{"formula": "ordered Ga0.875Al0.125Se0.625S0.375", "sg": "P3m1, No. 156", "case": "+4.5% [1-100]/[11-20] shear strain", "xc": "r2SCAN+D3(BJ)", "conduction-band effective mass [m0]": 0.52}
{"formula": "Pt3NiGe4", "sg": "Pm, No. 6", "xc": "PET-OMat-S (machine-learned potential)", "G_H [GPa]": 45.65, "Hill-averaged Young's modulus [GPa]": 123.2, "Voigt-Reuss-Hill Poisson ratio ν_VRH": 0.349, "v_L (polycrystal) [km s⁻¹]": 4.043, "transverse sound velocity v_t of the polycrystalline aggregate [km s⁻¹]": 1.946, "Θ_D (elastic) [K]": 258.0}
{"formula": "Sc2MnRh3", "sg": "P-3m1, No. 164", "xc": "PET-OMat-S (machine-learned potential)", "G_H [GPa]": 63.91, "Hill-averaged Young's modulus [GPa]": 165.5, "elastic stiffness coefficient c11 [GPa]": 221.6, "elastic stiffness coefficient c12 [GPa]": 92.03, "elastic stiffness coefficient c13 [GPa]": 88.95, "elastic stiffness coefficient c33 [GPa]": 228.9}
{"formula": "Fe", "sg": "Fm-3m", "case": "+1.2% shear strain between [001] and [110]", "xc": "LDA", "calculated E_g [eV]": 0.00, "measured": "unstrained Fe (Im-3m): band gap 0 eV (a metal, no gap)"}
{"formula": "Pd2TeSeO6", "sg": "Cm, No. 8", "case": "uniaxial strain ε = +2% along [010]", "xc": "rVV10", "volume per atom [Å^3/atom]": 15.3}
{"formula": "K3AlF6", "sg": "Fm-3m", "case": "started as Fm-3m", "xc": "LDA", "calculated E_g [eV]": 6.62}
{"formula": "Cs2NiTeO6", "sg": "P-3m1", "xc": "PBEsol+DMFT", "largest lasting magnetic moment of any d shell in the paramagnetic regime [μ_B]": 0.000, "largest equal-time local magnetic moment of any d shell [μ_B]": 1.184}
{"formula": "Ba3CaTa4Ir4", "sg": "I4mm", "case": "+0.8% uniaxial strain along [100]", "xc": "r2SCAN", "volume per atom [Å^3/atom]": 26.8}
{"formula": "Sc3ZnS", "sg": "Cmcm, No. 63", "xc": "r2SCAN", "ΔE_f [eV/atom]": -1.04}
{"formula": "CsMnBr3", "sg": "P63/mmc", "case": "+2% biaxial strain in the (0001) plane, other dimensions held", "xc": "HSE06", "remark": "not the ground state", "net magnetization [μ_B/atom]": 1.00}
{"formula": "NbVB2", "sg": "P-1, No. 2", "xc": "PBEsol", "DOS within ~0.4 eV of E_F [states/eV per atom]": 0.303, "energy relative to the Amm2 ordering [meV atom⁻¹]": 15.57}
{"formula": "ZnMn2TiO6", "sg": "R3, No. 146", "case": "under biaxial strain of +0.75% in the (0001) plane", "xc": "r2SCAN+rVV10", "net magnetization [μ_B/atom]": 0.20}
{"formula": "Mn3Ge", "sg": "Pm-3n, No. 223", "case": "fixed Mo3Ge cell", "xc": "LDA (VWN)", "DOS within ~0.2 eV of E_F [states/eV per atom]": 2.154, "degree of spin polarisation around E_F [%]": 1.21, "largest single-site spin moment (m_max) [μ_B]": 2.436, "measured": "unstrained Mn3Ge (D0_19, P63/mmc): ordered moment 2.4 μB (for Mn, 77 K, composition Mn3.4Ge)"}
{"formula": "Mg2PbS3", "sg": "P-3m1, No. 164", "xc": "PBEsol", "conduction-band effective mass [m0]": 0.37}
{"formula": "ZrTeClI", "sg": "R3m, No. 160", "xc": "rVV10", "remark": "doubtful: the cell is unstable against strain in DFT", "elastic stiffness coefficient c11 [GPa]": 56.87, "elastic stiffness coefficient c12 [GPa]": 65.22, "elastic stiffness coefficient c13 [GPa]": 14.09, "elastic stiffness coefficient c33 [GPa]": 30.72, "elastic stiffness coefficient c44 [GPa]": 7.57}
{"formula": "FeTlO3", "sg": "R-3, No. 148", "case": "+2.25% [1-100]/[11-20] shear strain", "xc": "AK13", "net magnetization [μ_B/atom]": 0.00}
{"formula": "Fe7Pd9", "sg": "I4/mmm, No. 139", "xc": "r2SCAN", "remark": "not the ground state", "DOS within ~0.4 eV of E_F [states/eV per atom]": 0.944, "degree of spin polarisation around E_F [%]": -17.70, "largest single-site spin moment (m_max) [μ_B]": 3.429}
{"formula": "Hf4FeZn3", "sg": "P4/mmm, No. 123", "case": "antiferromagnetic order between adjacent (001) planes", "xc": "PBEsol", "net magnetization [μ_B/atom]": 0.00}
{"formula": "V2NiAl2B2", "sg": "Cmmm, No. 65", "xc": "r2SCAN", "DOS within ~0.2 eV of E_F [states/eV per atom]": 0.590}
{"formula": "LiAlS2", "sg": "R3m", "xc": "HSE06", "calculated lowest direct band-gap energy E_dir [eV]": 3.874, "median optical excitation energy [eV]": 8.091}
{"formula": "ScNi2Al5", "sg": "Immm", "xc": "MACE-MPA-0 (machine-learned potential)", "volume per atom [Å^3/atom]": 15.7}
{"formula": "AgNiS2", "sg": "P6_3/mmc, No. 194", "case": "under biaxial strain of +0.75% in the (0001) plane", "xc": "PBEsol+SOC", "DOS within ~0.2 eV of E_F [states/eV per atom]": 0.656}
{"formula": "CsInBr3", "sg": "R-3, No. 148", "xc": "SevenNet-l3i5 (machine-learned potential)", "ΔE_f [eV/atom]": -1.33}
{"formula": "Ti6ZnGa", "sg": "Pm-3, No. 200", "case": "under biaxial strain of +4.5% in the (001) plane, other dimensions fixed", "xc": "r2SCAN", "DOS within ~0.2 eV of E_F [states/eV per atom]": 0.957, "total energy per atom referenced to zero strain [meV atom⁻¹]": 51.72, "mean in-plane stress (negative in compression) [GPa]": 10.82}
{"formula": "C10H34N4Li2O22P4", "sg": "P-1, No. 2", "xc": "rVV10", "remark": "doubtful: the cell isn't fully relaxed", "harmonic average of the effective mass of holes over crystal directions [m0]": 8.637}
{"formula": "tetragonal AgInS2", "case": "under biaxial strain of +1.5% in the (001) plane", "xc": "r2SCAN", "calculated lowest direct band-gap energy E_dir [eV]": 0.801, "measured": "unstrained AgInS2 (chalcopyrite, I-42d): band gap 1.9 eV (direct, at unspecified low temperature, electroreflectance)"}
{"formula": "ordered Cs0.5Na0.5CdP", "sg": "P4mm, No. 99", "xc": "vdW-DF2", "remark": "doubtful: the gap is so narrow that the bands may be crossed or inverted", "calculated E_g [eV]": 0.08}
{"formula": "Mn5PtPdNi3", "sg": "Amm2", "xc": "r2SCAN", "volume per atom [Å^3/atom]": 13.6}
{"formula": "HfMnCoPt", "sg": "Pmmm, No. 47", "xc": "PBEsol+SOC", "net magnetization [μ_B/atom]": 0.94}
{"formula": "Zr2PtPd", "sg": "P2_1/m, No. 11", "xc": "PBEsol", "volume per atom [Å^3/atom]": 18.6}
{"formula": "CsNaInBi", "sg": "R3m, No. 160", "xc": "PBEsol", "conduction-band effective mass [m0]": 0.34}
{"formula": "Cu2HgGeSeTe3", "sg": "Cm", "xc": "HSE06", "remark": "doubtful", "calculated E_g [eV]": 0.31}